Simulation summary

CaTiO3-based perovskite alloy with 4 La on the Ca sublattice and 4 Ga on the Ti sublattice per 8 formula units, P1, one SQS, σ_ij = 0, pseudocubic frame with a ≤ b ≤ c
functional: r2SCAN+rVV10
remark: not checked against measurements
lattice constant a: 3.854 Å
b: 3.857 Å
c lattice parameter: 3.862 Å
volume per formula unit: 57.39 Å3

adsorbate-free Si(100) with buckled Si-Si dimers in a p(2×2) arrangement, surface Si atom (bonded to 3 Si, and to N of the adsorbate; 0.4 Å below the adsorbate-free surface's top heavy atom) beside intact adsorbed Co(CO)3(NO), at a coverage of 0.85/nm²
functional: r2SCAN ΔSCF on r2SCAN+rVV10 geometries
remark: its lab check passed, but had no case like this
Si 2p3/2 core ionization energy (relative to the vacuum level of the surface with no adsorbate, calibrated using one experimental peak): 104.62 eV
Si 2p3/2 binding energy shift relative to the substrate peak: 0.37 eV
initial-state term of ΔE_B(Si 2p3/2) relative to the substrate line: 0.34 eV
screening component of the substrate-referenced silicon 2p3/2 binding-energy shift: 0.03 eV

bare (110) face of NiAl, surface Al atom (bonded to 6 Ni and 2 Al, and to N of the adsorbate; 0.4 Å above the adsorbate-free surface's top heavy atom; one of 2 alike) beside intact adsorbed Zr(NMe2)4, at a coverage of 1.08/nm²
functional: r2SCAN ΔSCF on r2SCAN+rVV10 geometries
remark: its lab check passed, but had no case like this
Al 2p3/2 binding energy shift relative to the substrate peak: 0.19 eV
initial-state term of ΔE_B(Al 2p3/2) relative to the substrate line: 0.24 eV
screening component of the substrate-referenced aluminum 2p3/2 binding-energy shift: -0.05 eV

the reaction AlCl3* + CuI* → AlCl3I* + Cu* on Al-terminated θ-CuAl2(001)
functional: harmonic transition-state theory on r2SCAN+rVV10//rev-vdW-DF2
remark: the same calculation in rev-vdW-DF2 missed its lab check on barriers
log10 of the forward rate constant in site⁻¹ s⁻¹ at 200 °C and unit coverages: 4.8
log10 of the forward rate constant in site⁻¹ s⁻¹ at 300 °C and unit coverages: 6.0
log10 of the forward rate constant in site⁻¹ s⁻¹ at 400 °C and unit coverages: 6.9

a-InGaZnO (In:Ga:Zn = 5:1:3), O atom (bonded to 2 In, 1 Ga and 1 Zn; to 3 In and 1 Zn without the defect; 3.33 Å from the defect) at interstitial H (charge -1; as a hydroxyl; nearest metals Zn at 2.4 Å, Ga at 2.5 Å, In at 2.6 Å, In at 2.7 Å and In at 2.8 Å)
functional: r2SCAN
remark: not checked against measurements; a learned potential made the glass; metals trap two of the electrons, and in HSE06 such forms are almost never as stable as charge +1; without the cell's charged background, about 0.2 eV higher per unit of positive charge; with the core hole its sign may differ
ΔE_B(O 1s, initial state) with respect to the pristine-film O average: -0.64 eV
O 1s binding energy shift in the initial-state approximation, relative to the same atom without the defect: -0.73 eV

free-standing (100) slab of antipolar orthorhombic (Pbca) HfO2 with 6 cation layers, indexed in a 10.0 × 5.2 × 5.0 Å basis, double-sided replacement of oxygen with NH, 2 per side per 26 Å² cell
functional: one-shot HSE06 on r2SCAN+rVV10 orbitals and geometries
remark: not checked against measurements
E_surf (mean of both faces, relative to the crystal and free NH3 and H2O at 0 K): 2.94 J/m^2
energy measured from bulk monoclinic (P21/c) and reservoirs of free NH3 and H2O at 0 K: 861.4 meV per cation
bulk energy difference ΔE, parent phase minus monoclinic (P21/c) phase: 56.9 meV per cation
ΔE_rxn of the bare slab with NH3, evolving H2O, per O exchanged for NH (negative if exothermic): 0.807 eV

borophosphosilicate glass with three B and two P to 14 Si (modelled as Si28B6P4O75), reaction P-O + H2O → P-OH + H-O of one molecule with one P-O bond, at one 1.58 Å bond picked for a low transition state, with the attacked P bonded to 4 O, and the leaving O to 1 P and 1 Si at an angle of 131° to the bond
functional: r2SCAN+rVV10
remark: the glass is a bond-switching model
calculated zone-centre energy gap of the cell prior to the molecule's arrival: 5.71 eV
calculated zone-centre energy gap of the cell before the neighbouring molecule reacts: 5.72 eV
calculated Γ-point band gap of the product supercell: 5.80 eV

gas-phase ion-pair formation e⁻ + FeCpH(CO) → FeH(CO)⁺ + Cp⁻ + e⁻
functional: B2GP-PLYP-D3(BJ)//ωB97X-D3(BJ)
remark: not checked against measurements
thermodynamic energy threshold E_thr at 0 K: 9.27 eV

fourth transition state in the aqueous cleavage of the Si-N bond of Si(NHSiH3)F2-NHSiH3 (a cluster model of silicon nitride) by water (helped by H3PO4), 3 further explicit waters, etchant at 1 mol/L, associative path; at this point: Si-O forms
functional: ωB97M-V/SMD//B3LYP-D4
Wiberg bond index of the Si–N bond to the leaving group: 0.52
IAO-derived charge of the silicon center: 1.93 e
IAO charge on the leaving N: -0.94 e
bond order (Wiberg) of the nascent Si–O bond: 0.06

wurtzite ZnO with Cd on 25% of the cation sites, (0001) film at +1% biaxial strain, one quasi-random Zn36Cd12O48 cell
functional: r2SCAN+rVV10
remark: not checked against measurements
ε_⊥(0) relative to c at fixed strain: 9.82
static dielectric constant along c at fixed strain: 10.85

SiF adsorbed at the (011) face of IrSi with Si termination (axis convention b < a < c)
functional: RPBE//rev-vdW-DF2
remark: the same calculation in rev-vdW-DF2 missed its lab check
formation energy relative to HF(g), SiH4(g) and H2(g): -1.80 eV

W single atom on free-standing 1H-phase MoS2 monolayer with one Nb dopant occupying one Mo site
functional: RPBE on r2SCAN+rVV10 geometries
remark: the same calculation in r2SCAN+rVV10 missed its lab check; a lower state that displaces an atom of the sheet isn't counted
binding energy at the most stable site, relative to the free atom (positive = bound): 3.48 eV
energy of the most strongly bound site measured from the adatom state on the pristine sheet: -2.17 eV